Crystal	Space group	Case	Method	Remark	Result
Ca/Nb-codoped Hf0.5Zr0.5O2 in the antipolar Pbca phase, 6.25 cation% Ca and 12.5 cation% Nb	-	zero external stress, random alloy modelled by one Hf13Zr13Nb4Ca2O64 SQS	DFT (r2SCAN)	not checked against measurements	energy relative to the polar Pca21 phase -10.8 meV per formula unit
gas-phase reaction ZnCl(OMe) → ZnHCl + HCHO	-	-	PBE0-D3(BJ)	not checked against measurements	reaction enthalpy at 298 K 107.1 kJ/mol; reaction entropy at 298 K and 1 bar 134 J/(mol K)
fragmentation of an isolated VO(NH2)2 molecule into VO(NH2)⁻ and NH2 upon electron attachment	-	-	PBE0-D3(BJ)//ωB97X-D3(BJ)	not checked against measurements	thermochemical threshold energy at 0 K 2.68 eV
InGaZnO4 (IGZO)	P2/m, #10	W–vacancy defect pair (W_In–V_Zn), Ga and Zn ordered in rows, charge +2, spin 1/2, on the In site with 6 O at a mean 2.19 Å, about C1 symmetry, nucleus: In with 6 O at 2.13 to 2.29 Å, 3.27 Å from the atom with the most spin	hybrid DFT (HSE06)	not fully relaxed	quadrupole coupling eQVzz/h of ¹¹⁵In 197 MHz; field-gradient asymmetry η 0.20; net spin on the atom (in its Voronoi cell) -0.001 electrons; net s spin on the atom (in its PAW sphere) -0.001 electrons; net p spin on the atom (in its PAW sphere) -0.001 electrons
rhenium at the coincidence-lattice interface between the (110) face of Mo and the (0001) face of Ru	-	substituting on the most open Mo site, one solute atom per 1.05 nm², matched at 15:16 surface cells, rotated by 24.7°, Ru strained by 3% and 0.9%	DFT (r2SCAN)	not checked against measurements; an idealized interface, with no sites tried inside the Ru	segregation energy from a substitutional site in bulk Mo (negative if bound) 0.02 eV
amorphous oxide of Ga and Zn in the atomic ratio 5:1	-	H atom (of a hydroxyl; nearest O at 0.996 and 1.74 Å; its O has Ga at 1.90 Å (which has 4 O), Ga at 1.93 Å (5 O)) at an O vacancy holding two H (charge +2; as one H on metal and a hydroxyl; the missing O was bonded to 2 Ga and 2 Zn; nearest metals Ga at 1.8 Å, Zn at 2.2 Å, Ga at 2.3 Å, Zn at 2.5 Å and Ga at 3.2 Å)	DFT (r2SCAN)	such values missed their lab check, which had only other elements; a learned potential made the glass	quadrupole coupling C_Q of ²H 0.203 MHz; field-gradient asymmetry η 0.07
single aluminum atom substituted into the palladium lattice 2.3 Å beneath the (111) face	-	-	rev-vdW-DF2	this method missed its lab check on pure metals	substitution energy (Al taken from solid Al, Pd returned to solid Pd) -2.99 eV; segregation energy (from the like site 4.5 Å deep, negative if this site is favored) -0.14 eV
amorphous In-Zn oxide (In:Zn = 1:3)	-	O atom (bonded to 2 In and 2 Zn; 3.45 Å from the defect) at interstitial H (charge -1; as a hydroxyl; nearest metals Zn at 2.6 Å, In at 2.7 Å, In at 2.8 Å, Zn at 2.9 Å and Zn at 2.9 Å)	DFT (r2SCAN)	not checked against measurements; a learned potential made the glass; it may ionize in a larger cell; metals trap two of the electrons, and in HSE06 such forms are almost never as stable as charge +1; without the cell's charged background, about 0.2 eV higher per unit of positive charge; with the core hole its sign may differ	initial-state O 1s binding-energy shift (relative to its element's mean in the defect-free film) 0.16 eV; initial-state O 1s binding-energy shift (relative to the same atom without the defect) -0.05 eV
monoclinic zirconia	P21/c, #14	Hg substituting for Zr, μ_tot(q = +1) = 1 μB, μ_tot(q = 0) = 0 μB, q = +1 in a metastable atomic configuration	DFT (r2SCAN)	such values missed their lab check	effective phonon energy (charge +1, along the +1/0 configuration coordinate) 26 meV; relaxation energy (charge 0, from the geometry of charge +1) 0.85 eV; Huang Rhys factor (charge 0, from the geometry of charge +1) 25; effective phonon energy (charge 0, along the +1/0 configuration coordinate) 26 meV; emission width at 0 K (electron capture at charge +1) 0.48 eV
clean InAs(110) surface	-	reaction Be (adatom) + In (top layer) → Be (top layer) + In (adatom) (an adatom's exchange into the top layer), lateral cell area of 1.57 nm²	RPBE//r²SCAN+rVV10	not checked against measurements	reaction energy -1.67 eV
bare (111)-oriented copper surface	-	surface Cu atom (bonded to H and 9 Cu, and to Si of the adsorbate; 0.1 Å above the adsorbate-free surface's top heavy atom; one of 2 alike) beside intact adsorbed SiH3Me, adsorption density 1.14 nm⁻²	PBEsol ΔSCF on r²SCAN+rVV10 geometries	its lab check passed, but had no case like this	core-level Cu 2p3/2 binding energy (from the Fermi level, calibrated to one measured line) 933.36 eV; core-level Cu 2p3/2 binding-energy shift (relative to the substrate's own line) 0.55 eV
an O vacancy near the interface of monoclinic HfO2(001) on amorphous SiO2	-	6.2 Å into the amorphous SiO2 from interface 1, at a site bonded to 2 Si	HISS	one site in one model; shallow levels aren't counted; includes a wider rearrangement of the stack	stable charge with the Fermi level at the VBM of monoclinic HfO2 2 e; stable charge with the Fermi level at the CBM of monoclinic HfO2 0.00 e
Si(100)-(2×1)-H with singly H-terminated dimer atoms	-	reaction Si-H* + SiMe3(NEt2) → Si-SiMe3* + HNEt2 (ligand exchange on a hydrogen-ended surface), lateral cell area of 1.18 nm²	RPBE//r²SCAN+rVV10	not checked against measurements	activation barrier (from the adsorbed state) 1.57 eV; transition-state energy (relative to the separated reactants) 2.01 eV; reverse barrier (from the adsorbed products) 1.54 eV; overall barrier (largest rise from any state to a later one, desorption included) 2.01 eV
unimolecular decomposition SFCl⁻ → Cl + SF⁻ in vacuum	-	-	ωB97M-V//ωB97X-D3(BJ)	not checked against measurements	dissociation energy at 0 K 2.35 eV
MoO(OH)I2* fragmentation step giving MoOI2* + OH* on an Mo(111) slab	-	-	harmonic transition-state theory on optB88-vdW//rev-vdW-DF2	the same calculation in rev-vdW-DF2 missed its lab check on barriers; a bond is so stretched that an adsorbate may be little more than its pieces; the barrier may be far too high, as the path may not begin at the reactant's lowest pose; only an estimate, as no saddle converged	log10 of the backward rate constant in s⁻¹ (300 °C, per site at unit coverages) 5.0
monoclinic (P21/c) Hf0.5Zr0.5O2 with Ce on 6.25% of the cation sites	-	clamped to the polar phase's (111) plane at +2% biaxial strain, in its own lowest orientation, one quasi-random Hf15Zr15Ce2O64 cell	r²SCAN+rVV10	-	effective coordination number of O 3.4; mean bond length of O 2.138 Å